Computed values

CrMnTe2 (11-20) surface in R3m, 4.4 Å thick film by DFT-PBE -> average nearest-neighbor distance ⟨d_NN⟩ 2.706 angstrom, geometric slab thickness excluding atomic radii 2.280 angstrom, shortest nearest-neighbor distance 2.689 angstrom
In2AlP2Sb in I-4m2 by DFT-r2SCAN -> unit-cell edge length a 4.214 angstrom, lattice constant c 17.90 angstrom
ordered Sc0.6In0.4N in C2/m by DFT-r2SCAN (remark: doubtful) -> reciprocal of the direction-averaged inverse hole effective mass 0.530 m_e
BiTeCl in P63mc, two-dimensional (2D) nanosheet, 1 layer thick by PBE+D3(BJ) -> enthalpy of formation -0.54 eV per atom